compound	symmetry	system	method	remark	result
NiAl	Pm-3m	Br migration by the interstitial mechanism, at the highest saddle for diffusion in three dimensions, Br next to 2 Ni and 3 Al, host Al displaced off the lattice sites	r²SCAN	-	ħω of Br (softer of two modes perpendicular to the path, fixed host) 33 meV; vibrational quantum of Br for the higher of two modes orthogonal to the reaction coordinate (rigid host) 36 meV
perovskite SrTiO3 with 1 Hf for Ti in 4 formula units	-	(111) film clamped to the lattice of SrRuO3, space group P1, pseudocubic axes a ≤ b ≤ c	r2SCAN+rVV10	not checked against measurements; for one orientation of the dopants; the cell is polar, so this may be a frozen ferroelectric's response; omits the quantum motion that keeps real SrTiO3 non-polar; includes local shifts around the defects	polarization P from ionic displacements and formal charges 7.8 μC/cm2
reaction of the F⁻ anion with the silicon nitride model compound Si(OH)$_{3}$-NHSiH$_{3}$ to break the Si–N bond under aqueous conditions	-	3 additional explicit H₂O, etchant at 1 mol L⁻¹, associative reaction path	B3LYP-D4/C-PCM	this method missed its lab check; ωB97M-V's Si-N barriers are far below those from measured etch rates	Gibbs free energy increase at 25 °C between the two points that define the ωB97M-V barrier 76.5 kJ mol⁻¹
aluminum	Fm$\bar{3}$m	Cu_Al–Cu_Al defect pair, supercell of 108 sites, pair distance 4.86 Å, ideal sites 4.88 Å apart, 2 shared host neighbours	r²SCAN	this method missed its lab check on indium's pairs in Cu and Ag; may not be converged with the k-mesh	pair binding energy (positive when binding is favorable) -0.005 eV
a-Ta$_{2}$O$_{5}$ slab with 4.7 surface OH per nm²	-	reaction O-H* + Hf(NO3)4 → O-Hf(NO3)3* + HNO3, A = 1.27 nm² per cell	HSE06-D3(BJ)//r2SCAN+rVV10	not checked against measurements; one patch of a glass that a learned potential made; the slab has a lower form	reaction energy to the adsorbed products, relative to the separated reactants -1.28 eV; overall reaction energy, separated reactants to separated products -1.09 eV; product desorption energy 0.19 eV
antipolar orthorhombic (Pbca) Hf0.5Zr0.5O2 with Sb on 18.8% of the cation sites and compensating vacancies on 4.69% of the O sites	-	stress-free, one quasi-random Hf13Zr13Sb6O61 cell	r2SCAN+rVV10	not checked against measurements; the antipolar phase is strongly distorted	shortest pseudocubic lattice parameter 5.052 Å; length of the middle pseudocubic axis 5.120 Å; longest pseudocubic axis 5.306 Å
disilicon dinitride oxide	Cmc2$_{1}$	N vacancy defect next to B at the Si position, charge -1, spin 1/2, about C1 symmetry, nucleus: B with 1 O at 1.42 Å and 2 N at 1.50 to 1.54 Å, part of the defect and with the most spin	HSE06	this charge is never the stable one; in a test radical the isotropic part was over 25% off the all-electron value	a$_{iso}$(¹¹B) 75.7 MHz; dipolar hyperfine coupling T of ¹¹B (A∥ = a$_{iso}$ + 2T) 15.8 MHz
2H-WSe2	P63/mmc	interstitial Ta	r2SCAN+rVV10	the spin is unsure; a lower state may be missing	number of unpaired electrons in the +3 charge state 2; number of unpaired electrons in the +2 charge state 3; number of unpaired electrons in the 0 charge state 1; number of unpaired electrons in the -2 charge state 1; on-site magnetic moment of Ta in the +3 charge state, integrated over the PAW sphere 1.26 μ_B; on-site magnetic moment of Ta in the +2 charge state, integrated over the PAW sphere 1.73 μ_B
TiN(001)/a-HfO$_{2}$/a-SiO$_{2}$/TiN(001) with 1.7 nm⁻² of excess O	-	O atom (bonded to 3 Hf at 2.06 to 2.15 Å; 3.6 Å from the defect's centre; 4.5 Å into the amorphous HfO2 from the electrode's outer plane) at Ti on Hf's site (2.1 Å into the amorphous HfO2 from the electrode's outer plane) in a stack	r²SCAN	one small model of the interface; includes a wider rearrangement of the stack	ground-state QTAIM charge of O -1.34 e; number of electrons gained by the core-ionized atom in bands within ~1 eV of E$_{F}$ 0.00
thiophene adsorbed on β-Si3N4(0001) with 6.0 F and 6.0 NH per nm²	-	coverage 0.67 per nm², intact	r2SCAN+rVV10	-	sum of the net atomic Bader charges over the adsorbate 0.05 e; E$_{vac}$(after adsorption) − E$_{vac}$(before adsorption) -0.17 eV
isolated neutral Ar–Sc diatomic system	-	lowest state found, referenced to the free atoms	scalar-relativistic CCSD(T)	not checked against measurements	potential energy of interaction with the atoms 1.8 Å apart 5.369 eV; potential energy of interaction with the atoms 2 Å apart 2.617 eV; potential energy of interaction with the atoms 2.2 Å apart 1.348 eV; potential energy of interaction with the atoms 2.4 Å apart 0.753 eV; potential energy of interaction with the atoms 2.6 Å apart 0.466 eV; potential energy of interaction with the atoms 2.8 Å apart 0.309 eV
second transition state in the aqueous oxidation of the Si-Si bond of Si(OH)3-SiH3 (a cluster model of silicon) by H2O2	-	4 further explicit waters, etchant at 1 mol/L, multistep oxidation; at this point: Si-O forms, Si-Si breaks, O-O breaks and 2 H transfers	B3LYP-D4/C-PCM	-	Si–Si(leaving group) distance 2.460 Å; magnitude of the imaginary vibrational frequency 437 cm⁻¹